Q: What does DFT (PBEsol) give for CuPt-ordered GaAlAs2 (under uniaxial strain of +1.5% in the [0001] direction)?
A: The calculated E_gap is 0.8 eV.

Task: estimate the GW (G₀W₀@PBE) result for gallium nitride.
Answer: calculated E_gap 2.8 eV
Measurements on it find a band gap of 3.39 eV (wurtzite, 298 K).